Simulation summary

[r2SCAN meta-GGA] K₃Au₅Tl in No. 74, r2SCAN cell and atomic positions, with b > c > a: average Fermi velocity = 5.23 ×10⁵ m/s
[r2SCAN with spin–orbit coupling] NiZnSb in No. 216, crystal structure from r2SCAN: average Fermi velocity = 9.01 ×10⁵ m/s